First-principles data

DFT (r2SCAN) run on SnV3 (space group Pm-3n, no. 223) finished: absorption of a small sphere in water (400 to 700 nm) = 11 μm²/μm³, absorption of a small sphere in water (700 to 1350 nm) = 3.9 μm²/μm³
DFT (r2SCAN) run on F5Mg2O2 (space group Cmmm, no. 65) finished: electron mass (along a) = 2.9 m_e, electron mass (along b) = 18 m_e
DFT (r2SCAN) run on Ba3UO6 (space group P21/c) finished: electrons per atom (filled shells, O 2p) = 5.0, band centre from the valence band top (filled shells, O 2p) = -1.57 eV
DFT (r2SCAN) run on BaMgPt2Si2 (space group P-3m1, no. 164) finished: volume = 20.5 Å³ per atom